r2SCAN and r2SCAN+rVV10 gives ErISe (Pmmn, No. 59) a static dielectric constant of 10.1. r2SCAN and r2SCAN+rVV10 gives ordered Mg0.5Hg0.5Se (Cm, No. 8) a static dielectric constant of 12.6. r2SCAN and r2SCAN+rVV10 predicts that Ba3BiN (P63/mmc) has a static dielectric constant of 32.0. r²SCAN gives stannite CZSiS a static dielectric constant of 9.1. r2SCAN+U and HSE06 predicts that HfMnO3 (R-3, No. 148) has a static dielectric constant of 16.5. r²SCAN predicts that LiSbO3 (lithium metaantimonate) (Pnna, No. 52) has a static dielectric constant of 12.1. r2SCAN and r2SCAN+rVV10 gives Ag2In2Se6Si (Cc, No. 9) a static dielectric constant of 11.1. r2SCAN+U+rVV10 and HSE06 gives Cr2F12Mg (P-1, No. 2) a static dielectric constant of 5.3. r2SCAN+U and HSE06 gives B2MnO4 (C2/c, No. 15) a static dielectric constant of 10.4. r²SCAN predicts that ilmenite-type ZnGeO3 (R-3) has a static dielectric constant of 14.1. r²SCAN predicts that Au3Sb4Tm3 (I-43d, No. 220) has a static dielectric constant of 31.8. r2SCAN and HSE06 predicts that Ca3LiO6Os (R-3c, No. 167) has a static dielectric constant of 15.0. r²SCAN gives Ca2MgMoO6 (C2/m) a static dielectric constant of 30.9. r²SCAN gives Al2BaS6Si (P1, No. 1) a static dielectric constant of 11.6. r²SCAN predicts that MoO8SiY2 (I-4, No. 82) has a static dielectric constant of 15.5. r²SCAN predicts that Zn3TeS2 (Cc) has a static dielectric constant of 9.6. r2SCAN and r2SCAN+rVV10 gives AsCuK2 (Cmcm, No. 63) a static dielectric constant of 10.1. r²SCAN predicts that Ba2NdO6Sb (R-3, No. 148) has a static dielectric constant of 22.2. r²SCAN predicts that triclinic disilver dimolybdate has a static dielectric constant of 16.7. Experimentally, it has a static permittivity of 13.3 (ceramic, microwave, sintered at 460 C). r2SCAN+U and HSE06 predicts that Ni3O9Sr4 (P321, No. 150) has a static dielectric constant of 21.9. r2SCAN+U and HSE06 predicts that Cs2F5Mn (P4/mmm, No. 123) has a static dielectric constant of 5.6. r²SCAN predicts that Mg3TeO6 (magnesium orthotellurate) (R-3, No. 148) has a static dielectric constant of 8.7. PBEsol predicts that GdGaO3 (Pnma) has a static dielectric constant of 21.7. r2SCAN+U and HSE06 gives CoFeP4O12 (C2/c) a static dielectric constant of 6.0.